According to HSE06 hybrid DFT, a neutral missing Ta atom (next to 2 C and 1 N) in Ta4CN (C2/m) (36-atom cell) has a density of electronic states g(E) within roughly 0.4 eV on either side of the Fermi level of 0.281 states/eV per atom.
According to r2SCAN meta-GGA, a Pt atom occupying a Ni lattice site (next to 8 Al and 6 Ni) in Al4Ni3Ru (P4/mmm) (1 in 12) has a density of electronic states g(E) within roughly 0.4 eV on either side of the Fermi level of 0.402 states/eV per atom.
According to rMS-RPBEl, Al3NiCo (P3m1) has a density of electronic states g(E) within roughly 0.4 eV on either side of the Fermi level of 0.546 states/eV per atom.
At the TM level, WTa (P4/nmm) shows a density of electronic states g(E) within roughly 0.4 eV on either side of the Fermi level of 0.744 states/eV per atom.